Calculated properties

Compound	Symmetry	System	Functional	Remark	Result
Bi2ClSScSe3	Cm	-	HSE06 hybrid DFT	doubtful: it includes the strain energy of another functional's geometry	energy relative to the composition-weighted average of ScBi2S4Cl and ScBi2Se4Cl in their C2/m forms -1.592 meV atom⁻¹
CuSr2	I4/mcm	substitutional nickel impurity at the copper site (Ni_Cu), site fraction 1/8	r2SCAN+rVV10	-	density of states within about 0.4 eV of the Fermi energy 0.752 states/eV per atom
MoNb2S8Ta	Pmm2	-	GFN1-xTB (tight binding)	-	density of states within about 0.4 eV of the Fermi energy 0.684 states/eV per atom
Ag2I6Te	P-31m	-	rVV10	-	polycrystalline shear modulus in the Voigt-Reuss-Hill approximation 5.88 GPa; isotropic Young's modulus in the Voigt–Reuss–Hill (VRH) scheme 15.98 GPa; stiffness matrix element C11 34.55 GPa; stiffness matrix element C12 15.22 GPa; stiffness matrix element C13 12.21 GPa
Cu2Ta3	I4/mmm	substitutional tungsten impurity at the tantalum site (W_Ta) (14-fold site), W doping level: 16.7%	r2SCAN meta-GGA	-	lattice parameter along the a axis 3.251 Å; lattice parameter c 14.49 Å; average distance from the impurity site to the 14 nearest atoms 2.946 Å; relative variation of the volume per atom -1.645 %
N3Sc4Zn	P6_3/mmc	-	r2SCAN+SOC	-	density of states within about 0.4 eV of the Fermi energy 0.362 states/eV per atom
C4NTi2Zr3	Imm2	-	PET-OMat-S (machine-learned potential)	-	volume 11.8 Å3/atom
CsH4PdRb	I-4m2	-	AM05	-	longitudinal acoustic velocity (polycrystalline average) 2.361 km/s; transverse sound velocity vt of the polycrystalline aggregate 1.252 km/s; θD from elastic constants 145.6 K